First-principles data

Crystal, Symmetry, Case, Functional, Remark, Lower limit of the stable charge states [e]
hafnon (HfSiO4), -, P_i center, DD-RSH-CAM, a lower state may be missing; a further charge may be stable; the carriers may be the host's own; a charge may not be stable; this method missed its lab check, -5
3C-SiC, F-43m, Al_C center, DD-RSH-CAM, a further charge may be stable; this method missed its lab check, -1
cubic ZnSe, -, Sn_Se center, r²SCAN with HSE06 band edges, a further charge may be stable; a charge may not be stable, -2
wurtzite BeO, -, Mo_Be center, DD-RSH-CAM, a further charge may be stable, -4
cassiterite (SnO2), -, Si_Sn center, DD-RSH-CAM, -, 0.00
2H-MoTe2, -, Sb_Mo center, HSE06, a charge may not be stable; this method missed its lab check, -2
wurtzite InN, -, Ru_i center, DD-RSH-CAM, a lower state may be missing; a further charge may be stable; this method missed its lab check, 0.00
C, Fd-3m, Pd_C center, DD-RSH-CAM, a charge may not be stable, -2
monoclinic As2Se3, P21/c, "Sb_Se center, occupying 4e with 2 As neighbours at an average 2.45 Å", DD-RSH-CAM, a further charge may be stable; this method missed its lab check, -1
2H-MoS2, P63/mmc, interstitial B, HSE06, a lower state may be missing; a further charge may be stable; this method missed its lab check, -1
monoclinic ZrO2, -, "N_O center, 4e site, 3 Zr + 1 O neighbors, mean distance 2.21 Å", DD-RSH-CAM, a further charge may be stable; this method missed its lab check, -1
h-BN, P63/mmc, Fe_B center, r²SCAN+rVV10 with HSE06 band edges, this method missed its lab check, -2
rocksalt MgO, -, Na_Mg center, DD-RSH-CAM, a lower state may be missing; a further charge may be stable; this method missed its lab check, -1
WO3, P21/c, Ru_W center, r²SCAN with HSE06 band edges, a lower state may be missing; a further charge may be stable, -4
ScAl7N8, Cm, "Be_Al center, atomically ordered alloy, substitution at the 2a Wyckoff site, 4 neighbouring N atoms, average site–N distance 1.91 Å", HSE06, not checked against measurements, -1
beta-Ga2O3, C2/m, Fe_i center, r²SCAN with HSE06 band edges, a lower state may be missing; a further charge may be stable, 0.00
alpha-AlF3, R-3c, Mg_i center, r²SCAN with HSE06 band edges, a further charge may be stable; a lower state may be missing; the guest may have taken a host atom's site, 0.00
zincblende AlSb, -, Cl_Sb center, DD-RSH-CAM, a charge may not be stable, -2
PbZrO3, Pbam, "Y_Pb center, 4h site, CN = 8 (O), d_avg = 2.73 Å", r²SCAN with HSE06 band edges, a further charge may be stable; this method missed its lab check, -1
β-Si3N4, -, Au_i center, DD-RSH-CAM, a lower state may be missing; this method missed its lab check, -1
Si2ON2, Cmc21, interstitial Au, DD-RSH-CAM, a lower state may be missing; the carriers may be the host's own; a further charge may be stable; this method missed its lab check, -1
tetragonal BaTiO3, P4mm, Rh_Ti center, DD-RSH-CAM, the perfect host is probably unstable at 0 K; a further charge may be stable, -3
cubic AlP, -, H_P center, r²SCAN with HSE06 band edges, a charge may not be stable; a further charge may be stable, -1
2H-WS2, P63/mmc, Ce on W's site, DD-RSH-CAM, not checked against measurements, -2
YAl3N4, Cm, "Ni_Y center, ordered phase of the alloy", HSE06, this method missed its lab check, -1
zincblende AlAs, F-43m, B_i center, r²SCAN with HSE06 band edges, a lower state may be missing, -1
rutile MgF2, P42/mnm, O_i center, HSE06, a lower state may be missing; the guest may have taken a host atom's site; this method missed its lab check, -2
CuAu-ordered GaAlAs2, P-4m2, "P_Al center, ordered phase of the alloy", r²SCAN with HSE06 band edges, a charge may not be stable, -1
diamond-cubic Ge, Fd-3m, O on Ge's site, HSE06, a charge may not be stable; a further charge may be stable; this method missed its lab check, -2
cubic Y2O3, Ia-3, "Mo_Y center, site 8a, first coordination shell 6 × O, average site–O distance 2.28 Å", DD-RSH-CAM, the carriers may be the host's own; a charge may not be stable, -1
ZnInGaO4, R3m, Er on In's site, DD-RSH-CAM, -, 0.00
HfZrO4, P21, "Ge on Zr's site, an ordered alloy", r²SCAN with HSE06 band edges, -, -2